Computed values

1. PtTe2, (10-10) film, about 14 Å thick, with S for the outermost Te: GGA-PBEsol work function φ 5.49 eV
2. (1 1 0)-oriented TiTaSi$_{4}$ surface [C2/m, #12], film 10.3 angstroms in thickness: r2SCAN meta-GGA work function φ 3.62 eV